Relaxed structures from a DFT study of interstitial N at the Si core of the basal 90° Shockley partial in SiC (P63mc)

They can include metastable forms and reference structures, such as a clean host or a free molecule. Learned potentials proposed many of the starting structures, and made any amorphous part.

The defect in the dipole's cell (C448NSi448, charge +2, net moment 1 μB), relaxed in r2SCAN:
897
Lattice="19.5527 -20.1928 -1.5565 17.7566 20.1928 1.5522 0 0 12.3107" pbc="T T T"
Si 8.976 -2.385 -0.186
C 8.891 -5.501 -0.064
C 17.572 -17.967 -0.006
Si 19.37 -17.341 -0.003
C 19.449 -15.45 -0.007
Si 15.938 -14.794 -0.009
Si 21.242 -14.825 -0.009
C 15.966 -12.907 -0.01
C 21.281 -12.923 -0.012
Si 14.205 -12.273 -0.012
Si 19.511 -12.289 -0.011
Si 24.852 -12.315 -0.018
C 14.203 -10.403 -0.014
C 19.52 -10.397 -0.011
C 24.864 -10.402 -0.013
Si 12.429 -9.786 -0.016
Si 17.742 -9.766 -0.011
Si 23.083 -9.761 -0.011
Si 28.433 -9.772 -0.014
C 12.413 -7.915 -0.021
C 17.722 -7.874 -0.011
C 23.075 -7.849 -0.01
C 28.444 -7.841 -0.006
Si 8.884 -7.347 -0.037
Si 14.172 -7.281 -0.014
Si 19.491 -7.243 -0.01
Si 24.856 -7.212 -0.008
Si 30.239 -7.225 -0.009
C 14.133 -5.406 -0.01
C 19.44 -5.351 -0.01
C 24.829 -5.297 -0.004
C 30.269 -5.309 -0.007
Si 10.646 -4.885 -0.02
Si 5.41 -4.809 -0.021
Si 15.876 -4.749 -0.008
Si 21.203 -4.71 -0.012
Si 26.619 -4.654 0.04
Si 32.091 -4.709 -0.002
C 10.655 -3.055 -0.01
C 5.491 -2.924 -0.018
C 15.778 -2.858 -0.002
C 21.094 -2.811 -0.017
C 32.176 -2.802 -0.002
Si 13.991 -2.254 0.001
Si 3.791 -2.237 0.013
Si 19.269 -2.2 -0.011
Si 24.665 -2.135 0.008
Si 30.399 -2.146 -0.001
C 13.789 -0.367 0.025
C 19.068 -0.314 -0.01
C 36 -0.306 0.007
C 30.708 -0.249 -0.009
C 26.568 -2.726 0.103
C 4.053 -0.345 0.075
Si 5.934 0.243 0.125
Si 11.993 0.228 0.07
Si 27.143 0.563 0.492
Si 9.408 0.204 1.202
C 8.073 -3.025 1.362
Si 25.055 0.554 1.442
C 8.968 2.094 1.413
C 20.227 -17.981 1.539
C 22.116 -15.467 1.532
C 16.8 -15.434 1.531
Si 23.919 -14.853 1.524
Si 18.584 -14.807 1.53
C 13.322 -12.884 1.528
C 18.62 -12.913 1.529
C 23.951 -12.941 1.523
Si 16.855 -12.281 1.527
Si 22.177 -12.298 1.527
C 11.548 -10.407 1.523
C 16.858 -10.399 1.527
C 22.19 -10.397 1.528
C 27.539 -10.414 1.525
Si 9.772 -9.798 1.519
Si 15.084 -9.775 1.526
Si 20.408 -9.764 1.528
Si 25.76 -9.764 1.526
C 9.766 -7.938 1.508
C 15.064 -7.894 1.524
C 20.392 -7.863 1.529
C 25.762 -7.838 1.531
Si 11.531 -7.321 1.524
Si 16.825 -7.257 1.527
Si 22.167 -7.23 1.529
Si 27.551 -7.207 1.539
C 6.257 -5.452 1.515
C 11.511 -5.462 1.528
C 16.776 -5.372 1.53
C 22.122 -5.331 1.529
Si 8.031 -4.873 1.456
Si 13.244 -4.786 1.528
Si 18.529 -4.727 1.529
Si 23.894 -4.684 1.531
Si 29.389 -4.681 1.542
C 2.888 -2.87 1.544
C 13.171 -2.896 1.54
C 18.419 -2.833 1.53
C 23.785 -2.781 1.528
Si 6.374 -2.356 1.527
Si 11.398 -2.31 1.525
Si 16.613 -2.217 1.538
Si 21.944 -2.179 1.525
Si 33.124 -2.189 1.543
C 21.721 -0.292 1.51
C 33.358 -0.29 1.537
Si 19.903 0.33 1.527
Si 35.17 0.336 1.545
Si 29.952 0.393 1.537
C 14.384 2.177 1.548
C 19.727 2.221 1.533
C 24.896 2.403 1.543
Si 5.182 2.796 1.546
Si 10.753 2.755 1.515
Si 16.153 2.821 1.542
Si 21.462 2.871 1.53
Si 31.86 2.897 1.546
C 5.246 4.696 1.537
C 10.688 4.657 1.531
C 16.068 4.711 1.539
C 21.394 4.753 1.536
C 31.916 4.776 1.545
Si 7.056 5.304 1.51
Si 12.469 5.312 1.538
Si 17.835 5.356 1.537
Si 23.137 5.419 1.54
Si 28.422 5.467 1.543
C 7.076 7.226 1.528
C 12.444 7.223 1.541
C 17.798 7.251 1.54
C 23.116 7.291 1.539
C 28.424 7.324 1.54
Si 10.654 7.847 1.539
Si 16.011 7.868 1.541
Si 21.337 7.895 1.539
Si 26.649 7.927 1.541
C 10.658 9.766 1.544
C 16.007 9.763 1.544
C 21.327 9.77 1.54
C 26.643 9.783 1.533
Si 14.229 10.396 1.546
Si 19.556 10.399 1.542
Si 24.866 10.392 1.536
C 19.572 12.289 1.545
C 24.866 12.256 1.533
Si 16.042 12.925 1.55
Si 21.347 12.903 1.542
C 21.39 14.783 1.544
C 27.561 -5.285 1.553
C 29.46 -2.776 1.551
Si 27.666 -2.129 1.608
C 11.158 -0.421 1.591
C 1.342 -0.317 1.557
C 16.4 -0.332 1.554
Si 3.153 0.303 1.572
Si 14.573 0.284 1.58
C 3.35 2.194 1.554
C 30.081 2.281 1.559
Si 26.641 3.021 1.579
C 26.658 4.861 1.562
C 14.252 12.305 1.551
C 16.096 14.822 1.554
Si 17.894 15.448 1.553
C 18.003 17.346 1.56
Si 16.257 17.989 1.56
C 28.196 -0.26 1.735
C 6.745 -0.521 1.76
C 8.278 -0.526 2.472
Si 8.81 -2.356 2.905
Si 8.883 -7.334 3.043
C 8.88 -5.476 3.019
Si 10.62 -4.829 3.048
Si 24.68 -2.13 3.041
C 24.39 -0.241 2.999
Si 22.538 0.365 3.044
Si 7.942 2.717 2.972
C 7.953 4.64 3.027
C 17.569 -17.966 3.073
Si 19.368 -17.34 3.075
C 19.448 -15.449 3.07
Si 15.948 -14.781 3.07
Si 21.24 -14.823 3.069
C 15.972 -12.9 3.068
C 21.279 -12.922 3.066
Si 14.207 -12.273 3.068
Si 19.51 -12.288 3.068
Si 24.854 -12.317 3.06
C 14.205 -10.404 3.065
C 19.519 -10.397 3.067
C 24.866 -10.403 3.065
Si 12.432 -9.79 3.062
Si 17.741 -9.767 3.067
Si 23.084 -9.761 3.066
Si 28.434 -9.772 3.067
C 12.419 -7.925 3.058
C 17.721 -7.875 3.067
C 23.077 -7.848 3.068
C 28.444 -7.84 3.078
Si 14.174 -7.282 3.062
Si 19.489 -7.243 3.068
Si 24.858 -7.209 3.068
Si 30.237 -7.222 3.082
C 14.136 -5.406 3.063
C 19.438 -5.352 3.069
C 24.833 -5.292 3.068
C 30.265 -5.299 3.094
Si 5.41 -4.815 3.065
Si 15.876 -4.746 3.069
Si 21.201 -4.711 3.067
Si 32.091 -4.709 3.083
Si 26.623 -4.639 3.076
C 5.496 -2.938 3.074
C 10.577 -2.935 3.055
C 15.775 -2.853 3.075
C 21.088 -2.814 3.064
C 32.18 -2.804 3.091
C 26.576 -2.696 3.077
Si 3.786 -2.247 3.083
Si 13.983 -2.248 3.083
Si 19.267 -2.2 3.069
Si 30.407 -2.141 3.091
C 13.705 -0.366 3.138
C 3.971 -0.349 3.114
C 19.062 -0.315 3.064
C 30.778 -0.257 3.06
C 36.003 -0.305 3.089
Si 5.767 0.241 3.149
Si 0.509 0.321 3.102
Si 17.252 0.312 3.08
Si 32.569 0.37 3.081
C 6.067 2.131 3.069
C 11.664 2.119 3.086
C 17.072 2.203 3.077
C 22.347 2.25 3.073
C 32.701 2.255 3.086
C 27.518 2.383 3.122
Si 2.488 2.83 3.097
Si 13.454 2.78 3.088
Si 18.821 2.845 3.072
Si 34.488 2.874 3.084
Si 24.05 2.952 3.088
Si 29.276 3.004 3.081
C 13.377 4.679 3.079
C 18.74 4.731 3.075
C 24.023 4.815 3.09
C 29.294 4.847 3.08
Si 9.758 5.275 3.065
Si 15.156 5.333 3.08
Si 20.494 5.38 3.074
Si 31.067 5.44 3.081
Si 25.77 5.467 3.092
C 9.757 7.204 3.076
C 15.122 7.236 3.08
C 20.461 7.266 3.077
C 25.765 7.324 3.081
Si 7.977 7.856 3.071
Si 13.333 7.855 3.082
Si 18.68 7.881 3.078
Si 23.988 7.918 3.078
Si 29.309 7.927 3.079
C 13.333 9.762 3.085
C 18.671 9.766 3.081
C 23.982 9.778 3.075
Si 11.554 10.408 3.085
Si 16.898 10.398 3.083
Si 22.208 10.398 3.078
C 11.571 12.333 3.092
C 16.919 12.296 3.087
C 22.216 12.275 3.08
Si 13.369 12.94 3.091
Si 18.7 12.918 3.086
Si 23.99 12.874 3.072
C 13.415 14.844 3.096
C 18.754 14.808 3.09
Si 20.54 15.429 3.086
Si 15.227 15.46 3.094
C 15.33 17.361 3.099
Si 18.913 17.978 3.1
Si 11.823 0.219 3.186
Si 27.821 0.583 3.362
Si 8.341 0.214 4.294
C 8.059 -3.005 4.496
Si 30.031 0.544 4.541
C 8.796 2.081 4.503
C 20.225 -17.979 4.613
Si 22.037 -17.36 4.615
C 22.115 -15.465 4.606
C 16.798 -15.436 4.61
Si 23.918 -14.852 4.599
Si 18.583 -14.809 4.61
C 13.319 -12.889 4.606
C 18.619 -12.914 4.608
C 23.951 -12.94 4.599
Si 16.855 -12.281 4.608
Si 22.177 -12.298 4.604
C 11.549 -10.407 4.601
C 16.858 -10.399 4.607
C 22.19 -10.396 4.605
C 27.538 -10.414 4.602
Si 9.773 -9.8 4.595
Si 15.084 -9.774 4.605
Si 20.409 -9.763 4.606
Si 25.76 -9.761 4.604
C 9.766 -7.94 4.582
C 15.063 -7.891 4.603
C 20.394 -7.861 4.606
C 25.761 -7.834 4.608
Si 11.53 -7.319 4.588
Si 16.825 -7.256 4.606
Si 22.17 -7.227 4.606
Si 27.545 -7.193 4.615
C 6.258 -5.458 4.597
C 11.51 -5.456 4.581
C 16.775 -5.371 4.607
C 22.128 -5.325 4.607
C 27.537 -5.252 4.627
Si 8.022 -4.864 4.555
Si 13.25 -4.797 4.602
Si 18.528 -4.727 4.608
Si 23.904 -4.676 4.605
Si 29.341 -4.626 4.619
C 2.891 -2.864 4.625
C 13.185 -2.918 4.611
C 18.418 -2.833 4.609
C 23.814 -2.767 4.596
C 29.339 -2.64 4.621
Si 11.418 -2.363 4.625
Si 6.378 -2.297 4.61
Si 16.615 -2.218 4.614
Si 21.95 -2.176 4.599
Si 33.132 -2.185 4.621
C 1.357 -0.318 4.65
C 16.415 -0.331 4.62
C 21.7 -0.293 4.577
C 33.358 -0.288 4.623
Si 14.599 0.286 4.638
Si 19.891 0.33 4.599
Si 35.168 0.337 4.628
Si 25.098 0.411 4.567
C 3.364 2.188 4.639
C 14.4 2.179 4.621
C 19.717 2.221 4.61
C 24.95 2.299 4.612
C 30.119 2.38 4.624
Si 10.684 2.682 4.599
Si 5.202 2.781 4.63
Si 16.161 2.824 4.617
Si 21.449 2.873 4.607
Si 31.894 2.94 4.625
Si 26.651 3.006 4.643
C 10.655 4.617 4.61
C 5.253 4.686 4.617
C 16.072 4.713 4.617
C 21.389 4.756 4.612
C 31.93 4.804 4.622
C 26.654 4.852 4.628
Si 7.063 5.291 4.589
Si 12.452 5.292 4.615
Si 17.837 5.358 4.615
Si 23.127 5.433 4.615
Si 28.42 5.461 4.624
C 7.078 7.219 4.606
C 12.436 7.212 4.618
C 17.799 7.252 4.617
C 23.11 7.301 4.616
C 28.423 7.322 4.619
Si 10.652 7.847 4.616
Si 16.013 7.869 4.619
Si 21.333 7.899 4.616
Si 26.648 7.931 4.617
C 10.658 9.767 4.622
C 16.007 9.764 4.622
C 21.325 9.772 4.617
C 26.643 9.784 4.61
Si 14.23 10.398 4.623
Si 19.554 10.4 4.62
Si 24.866 10.395 4.613
C 14.253 12.307 4.628
C 19.571 12.289 4.623
C 24.867 12.261 4.61
Si 16.042 12.926 4.627
Si 21.346 12.902 4.62
C 16.097 14.823 4.632
C 21.389 14.782 4.623
Si 17.895 15.449 4.631
C 18.004 17.348 4.638
Si 16.258 17.99 4.639
Si 27.398 -2.087 4.658
C 6.595 -0.402 4.69
C 26.912 -0.227 4.721
Si 3.181 0.298 4.672
C 11.028 -0.534 4.835
C 9.486 -0.554 5.512
Si 8.977 -2.385 5.97
C 19.449 -15.451 6.149
Si 15.937 -14.793 6.148
Si 21.242 -14.825 6.147
C 15.965 -12.907 6.146
C 21.28 -12.922 6.144
Si 14.204 -12.274 6.145
Si 19.511 -12.289 6.146
Si 24.852 -12.314 6.137
C 14.202 -10.403 6.143
C 19.52 -10.397 6.145
C 24.865 -10.401 6.143
Si 12.429 -9.786 6.14
Si 17.742 -9.766 6.145
Si 23.083 -9.76 6.144
Si 28.433 -9.77 6.142
C 12.413 -7.915 6.135
C 17.722 -7.874 6.144
C 23.077 -7.846 6.146
C 28.443 -7.836 6.149
Si 8.884 -7.347 6.118
Si 14.172 -7.281 6.142
Si 19.491 -7.242 6.145
Si 24.858 -7.206 6.147
Si 30.236 -7.217 6.145
C 8.891 -5.501 6.091
C 14.133 -5.405 6.145
C 19.44 -5.351 6.146
C 30.262 -5.292 6.145
Si 10.646 -4.885 6.135
Si 5.41 -4.809 6.135
Si 15.877 -4.748 6.147
Si 21.204 -4.709 6.145
C 10.655 -3.055 6.145
C 5.491 -2.924 6.138
C 21.094 -2.81 6.143
Si 19.269 -2.199 6.147
Si 30.384 -2.131 6.143
C 24.264 -0.257 6.088
C 30.661 -0.231 6.108
Si 22.494 0.36 6.119
Si 32.525 0.373 6.145
C 11.691 2.12 6.141
C 22.339 2.251 6.138
Si 7.953 2.721 6.091
Si 24.043 2.956 6.131
C 7.957 4.643 6.127
C 24.021 4.817 6.143
Si 9.759 5.278 6.145
Si 7.977 7.856 6.148
C 17.569 -17.967 6.15
Si 19.369 -17.342 6.153
C 24.832 -5.287 6.151
Si 32.086 -4.701 6.152
Si 26.619 -4.633 6.182
C 15.779 -2.857 6.153
C 32.164 -2.791 6.15
C 26.568 -2.685 6.23
Si 13.991 -2.254 6.157
Si 3.791 -2.237 6.169
Si 24.649 -2.125 6.159
C 13.79 -0.367 6.181
C 4.054 -0.345 6.231
C 19.066 -0.313 6.15
C 36.001 -0.305 6.164
Si 11.993 0.228 6.225
Si 0.499 0.322 6.176
Si 17.244 0.311 6.164
C 6.098 2.14 6.186
C 17.069 2.203 6.16
C 32.691 2.255 6.162
C 27.496 2.389 6.186
Si 13.466 2.793 6.152
Si 18.821 2.843 6.154
Si 34.484 2.871 6.165
Si 29.257 2.968 6.173
C 13.383 4.686 6.154
C 18.74 4.73 6.155
C 29.287 4.827 6.165
Si 15.159 5.337 6.154
Si 20.494 5.379 6.153
Si 31.061 5.433 6.161
Si 25.766 5.476 6.155
C 9.758 7.207 6.153
C 15.124 7.238 6.157
C 20.462 7.266 6.156
C 25.764 7.33 6.155
Si 13.333 7.855 6.156
Si 18.68 7.881 6.157
Si 23.986 7.92 6.154
Si 29.309 7.928 6.157
C 13.334 9.761 6.16
C 18.671 9.766 6.159
C 23.981 9.78 6.153
Si 11.556 10.406 6.162
Si 16.897 10.398 6.161
Si 22.208 10.398 6.156
C 11.576 12.327 6.169
C 16.919 12.297 6.165
C 22.216 12.275 6.157
Si 13.371 12.94 6.169
Si 18.7 12.919 6.164
Si 23.991 12.872 6.151
C 13.419 14.844 6.175
C 18.754 14.81 6.168
Si 20.541 15.432 6.165
Si 15.229 15.46 6.172
C 15.334 17.361 6.177
Si 18.915 17.979 6.181
Si 5.934 0.243 6.281
Si 27.163 0.581 6.398
Si 9.408 0.204 7.357
C 8.073 -3.025 7.517
Si 25.076 0.565 7.541
Si 8.031 -4.873 7.612
C 8.968 2.094 7.569
C 20.227 -17.981 7.694
C 22.116 -15.467 7.687
C 16.798 -15.436 7.686
Si 23.919 -14.853 7.679
Si 18.581 -14.809 7.686
C 13.318 -12.891 7.683
C 18.619 -12.914 7.684
C 23.951 -12.941 7.678
Si 16.854 -12.282 7.684
Si 22.177 -12.298 7.682
C 11.548 -10.409 7.68
C 16.858 -10.4 7.682
C 22.19 -10.395 7.683
C 27.539 -10.413 7.679
Si 9.772 -9.8 7.675
Si 15.084 -9.776 7.682
Si 20.409 -9.763 7.684
Si 25.76 -9.761 7.681
C 9.766 -7.939 7.664
C 15.064 -7.894 7.68
C 20.394 -7.862 7.684
C 25.763 -7.834 7.685
Si 11.531 -7.321 7.679
Si 16.825 -7.257 7.683
Si 22.169 -7.228 7.684
Si 27.55 -7.198 7.692
C 6.257 -5.453 7.671
C 11.511 -5.462 7.683
C 16.776 -5.372 7.685
C 22.125 -5.329 7.685
C 27.559 -5.268 7.703
Si 13.244 -4.786 7.683
Si 18.529 -4.727 7.685
Si 23.897 -4.679 7.689
Si 29.387 -4.668 7.7
C 2.888 -2.87 7.699
C 13.171 -2.896 7.695
C 18.419 -2.833 7.687
C 23.792 -2.774 7.69
C 29.452 -2.757 7.704
Si 6.374 -2.356 7.682
Si 11.398 -2.31 7.68
Si 16.613 -2.217 7.694
Si 21.946 -2.177 7.685
Si 33.115 -2.184 7.697
Si 27.657 -2.12 7.728
C 11.158 -0.421 7.747
C 1.342 -0.318 7.713
C 16.399 -0.332 7.711
C 21.719 -0.29 7.68
C 33.341 -0.286 7.685
C 28.161 -0.245 7.685
Si 3.153 0.302 7.727
Si 14.573 0.284 7.737
Si 19.9 0.332 7.691
Si 35.16 0.335 7.697
Si 29.951 0.405 7.69
C 3.35 2.193 7.71
C 14.384 2.177 7.704
C 19.727 2.222 7.691
C 30.073 2.287 7.704
C 24.891 2.407 7.68
Si 5.182 2.795 7.702
Si 10.753 2.755 7.67
Si 16.153 2.821 7.698
Si 21.462 2.873 7.685
Si 31.858 2.9 7.704
Si 26.615 3.064 7.685
C 5.246 4.696 7.693
C 10.688 4.657 7.686
C 16.068 4.711 7.695
C 21.395 4.754 7.692
C 31.913 4.777 7.7
C 26.649 4.888 7.7
Si 7.055 5.304 7.665
Si 12.469 5.312 7.694
Si 17.835 5.357 7.694
Si 23.138 5.42 7.694
Si 28.42 5.47 7.698
C 7.075 7.227 7.683
C 12.443 7.223 7.696
C 17.798 7.251 7.695
C 23.117 7.293 7.694
C 28.424 7.326 7.696
Si 10.654 7.848 7.694
Si 16.011 7.868 7.697
Si 21.337 7.895 7.694
Si 26.648 7.928 7.696
C 10.658 9.768 7.699
C 16.007 9.763 7.7
C 21.327 9.77 7.695
C 26.643 9.783 7.689
Si 14.229 10.397 7.701
Si 19.556 10.399 7.698
Si 24.866 10.392 7.691
C 14.252 12.306 7.707
C 19.572 12.289 7.701
C 24.866 12.256 7.689
Si 16.042 12.926 7.706
Si 21.347 12.903 7.698
C 16.096 14.823 7.71
C 21.39 14.783 7.7
Si 17.894 15.448 7.709
C 18.003 17.346 7.716
Si 16.256 17.99 7.717
C 6.746 -0.521 7.915
C 8.278 -0.526 8.627
Si 8.81 -2.356 9.061
Si 27.589 0.641 9.141
Si 7.942 2.717 9.128
C 17.567 -17.967 9.227
Si 19.365 -17.342 9.229
C 19.447 -15.45 9.225
Si 15.943 -14.787 9.225
Si 21.239 -14.824 9.224
C 15.97 -12.904 9.223
C 21.279 -12.922 9.221
Si 14.205 -12.278 9.224
Si 19.509 -12.289 9.223
Si 24.854 -12.316 9.215
C 14.204 -10.407 9.22
C 19.519 -10.397 9.223
C 24.866 -10.402 9.22
Si 12.432 -9.791 9.218
Si 17.741 -9.767 9.222
Si 23.085 -9.76 9.222
Si 28.433 -9.77 9.221
C 12.419 -7.926 9.213
C 17.721 -7.875 9.222
C 23.079 -7.845 9.223
C 28.443 -7.837 9.231
Si 8.883 -7.335 9.199
Si 14.174 -7.282 9.217
Si 19.49 -7.243 9.223
Si 24.861 -7.206 9.224
Si 30.238 -7.22 9.234
C 8.88 -5.477 9.174
C 14.136 -5.406 9.218
C 19.439 -5.352 9.224
C 24.84 -5.286 9.225
C 30.265 -5.3 9.246
Si 5.41 -4.815 9.221
Si 10.62 -4.829 9.203
Si 15.876 -4.747 9.224
Si 21.202 -4.711 9.223
Si 32.089 -4.706 9.238
Si 26.631 -4.633 9.234
C 5.496 -2.938 9.229
C 10.577 -2.935 9.21
C 15.775 -2.854 9.231
C 21.09 -2.815 9.222
C 32.171 -2.801 9.246
C 26.598 -2.669 9.237
Si 3.786 -2.247 9.239
Si 13.982 -2.248 9.239
Si 19.268 -2.201 9.226
Si 24.7 -2.124 9.2
C 19.062 -0.315 9.224
C 35.998 -0.305 9.241
C 24.46 -0.226 9.155
C 30.75 -0.235 9.229
Si 17.252 0.312 9.238
Si 22.562 0.373 9.201
Si 32.542 0.363 9.232
C 6.067 2.131 9.225
C 11.664 2.119 9.241
C 17.074 2.204 9.234
C 22.355 2.253 9.226
C 32.694 2.252 9.24
C 27.458 2.428 9.222
Si 13.453 2.781 9.243
Si 18.823 2.846 9.229
Si 34.481 2.87 9.24
Si 24.056 2.955 9.236
Si 29.273 2.978 9.242
C 7.953 4.64 9.182
C 13.377 4.679 9.235
C 18.741 4.731 9.231
C 24.026 4.815 9.243
C 29.283 4.828 9.237
Si 9.758 5.275 9.22
Si 15.156 5.334 9.235
Si 20.495 5.38 9.231
Si 31.062 5.431 9.239
C 9.757 7.205 9.231
C 15.122 7.237 9.236
C 20.462 7.266 9.233
C 25.767 7.322 9.24
Si 7.977 7.857 9.226
Si 13.332 7.856 9.237
Si 18.68 7.881 9.234
Si 23.989 7.916 9.235
Si 29.309 7.926 9.236
C 13.332 9.763 9.24
C 18.672 9.766 9.236
C 23.982 9.777 9.231
Si 11.554 10.41 9.239
Si 16.898 10.398 9.239
Si 22.209 10.397 9.234
C 11.57 12.337 9.244
C 16.919 12.297 9.243
C 22.217 12.275 9.235
Si 13.369 12.943 9.245
Si 18.7 12.918 9.241
Si 23.99 12.874 9.228
C 13.412 14.848 9.249
C 18.754 14.808 9.245
Si 20.54 15.429 9.242
Si 15.224 15.462 9.249
Si 30.397 -2.126 9.258
C 13.704 -0.367 9.293
C 3.971 -0.349 9.27
Si 5.766 0.24 9.304
Si 11.823 0.219 9.342
Si 0.505 0.321 9.255
Si 2.487 2.83 9.252
Si 25.774 5.465 9.25
C 15.324 17.364 9.253
Si 18.912 17.978 9.255
Si 8.341 0.214 10.449
N 28.38 0.111 10.496
Si 9.773 -9.801 10.75
C 9.767 -7.941 10.737
Si 11.529 -7.319 10.743
C 11.509 -5.456 10.736
Si 8.022 -4.864 10.71
C 8.059 -3.005 10.651
C 21.722 -0.293 10.729
Si 25.173 0.452 10.73
C 8.796 2.081 10.659
Si 7.063 5.291 10.744
C 20.224 -17.98 10.768
Si 22.036 -17.36 10.77
C 22.115 -15.465 10.761
C 16.797 -15.438 10.764
Si 23.918 -14.852 10.754
Si 18.582 -14.81 10.765
C 13.318 -12.893 10.763
C 18.619 -12.915 10.762
C 23.951 -12.94 10.754
Si 16.854 -12.282 10.762
Si 22.177 -12.298 10.759
C 11.549 -10.409 10.756
C 16.858 -10.4 10.761
C 22.19 -10.396 10.76
C 27.538 -10.415 10.756
Si 15.084 -9.774 10.759
Si 20.409 -9.763 10.761
Si 25.76 -9.762 10.759
C 15.063 -7.892 10.758
C 20.395 -7.861 10.761
C 25.762 -7.836 10.764
Si 16.825 -7.257 10.76
Si 22.171 -7.227 10.762
Si 27.546 -7.195 10.77
C 6.258 -5.459 10.752
C 16.775 -5.372 10.763
C 22.131 -5.325 10.762
C 27.54 -5.255 10.785
Si 13.25 -4.797 10.757
Si 18.528 -4.728 10.763
Si 23.907 -4.676 10.761
Si 29.354 -4.639 10.782
C 2.89 -2.864 10.779
C 13.185 -2.918 10.767
C 18.417 -2.834 10.764
C 23.824 -2.764 10.751
C 29.352 -2.681 10.796
Si 11.417 -2.363 10.78
Si 6.378 -2.297 10.765
Si 16.614 -2.218 10.769
Si 21.958 -2.178 10.753
Si 33.131 -2.186 10.776
C 6.594 -0.402 10.845
C 1.355 -0.318 10.803
C 16.413 -0.332 10.775
C 33.356 -0.288 10.775
Si 3.18 0.298 10.827
Si 14.598 0.286 10.793
Si 19.901 0.331 10.753
Si 35.16 0.335 10.78
Si 30.014 0.488 10.771
C 3.364 2.188 10.794
C 14.4 2.179 10.776
C 19.724 2.221 10.766
C 24.949 2.314 10.771
C 30.107 2.342 10.784
Si 10.684 2.682 10.754
Si 5.202 2.781 10.785
Si 16.161 2.824 10.773
Si 21.458 2.873 10.764
Si 31.875 2.926 10.779
Si 26.654 2.988 10.82
C 10.655 4.617 10.766
C 5.253 4.686 10.772
C 16.072 4.713 10.772
C 21.393 4.755 10.769
C 26.661 4.837 10.79
C 31.925 4.794 10.777
Si 12.451 5.292 10.771
Si 17.837 5.358 10.771
Si 23.132 5.43 10.772
Si 28.422 5.452 10.786
C 7.078 7.219 10.761
C 12.435 7.212 10.773
C 17.799 7.252 10.773
C 23.112 7.298 10.772
C 28.424 7.315 10.775
Si 10.652 7.848 10.771
Si 16.012 7.869 10.774
Si 21.335 7.898 10.772
Si 26.65 7.925 10.775
C 10.658 9.768 10.776
C 16.007 9.764 10.777
C 21.326 9.771 10.773
C 26.644 9.78 10.767
Si 14.23 10.399 10.778
Si 19.555 10.399 10.775
Si 24.867 10.393 10.769
C 14.252 12.307 10.782
C 19.571 12.288 10.779
C 24.868 12.259 10.766
Si 16.042 12.927 10.782
Si 21.346 12.901 10.776
C 16.096 14.823 10.785
C 21.389 14.781 10.778
Si 17.894 15.449 10.785
C 18.003 17.349 10.792
Si 16.255 17.99 10.793
Si 27.429 -2.147 10.86
C 11.028 -0.534 10.99
C 27.077 -0.283 11.103
C 9.486 -0.554 11.668
C 24.321 -0.254 12.234
Si 7.953 2.721 12.247
Si 0.498 0.322 12.331
Si 17.245 0.311 12.317
Si 22.525 0.357 12.266
Si 32.532 0.361 12.311
C 6.098 2.14 12.341
C 11.69 2.12 12.296
C 17.071 2.203 12.314
C 22.351 2.247 12.296
C 32.691 2.249 12.318
Si 13.466 2.793 12.307
Si 18.823 2.843 12.308
Si 29.256 2.945 12.335
Si 34.48 2.868 12.318
Si 24.052 2.956 12.302
C 7.957 4.643 12.282
C 13.382 4.686 12.31
C 18.741 4.729 12.309
C 24.025 4.815 12.303
C 29.286 4.812 12.323
Si 9.759 5.279 12.3
Si 15.159 5.337 12.309
Si 20.495 5.378 12.308
Si 31.058 5.425 12.318
Si 25.775 5.458 12.323
C 9.758 7.207 12.308
C 15.124 7.238 12.312
C 20.462 7.265 12.31
C 25.768 7.317 12.314
Si 7.977 7.856 12.303
Si 13.334 7.854 12.311
Si 18.68 7.88 12.312
Si 23.989 7.914 12.311
Si 29.31 7.925 12.313
C 13.334 9.761 12.315
C 18.671 9.766 12.314
C 23.983 9.776 12.308
Si 11.556 10.405 12.316
Si 16.897 10.398 12.316
Si 22.209 10.396 12.311
C 11.576 12.324 12.322
C 16.918 12.297 12.32
C 22.217 12.274 12.313
Si 13.371 12.939 12.323
Si 18.7 12.919 12.319
Si 23.991 12.871 12.307
C 13.419 14.842 12.328
C 18.754 14.81 12.322
Si 20.54 15.432 12.32
Si 15.228 15.459 12.327
C 15.334 17.361 12.331
Si 18.914 17.979 12.335
C 27.497 2.35 12.373
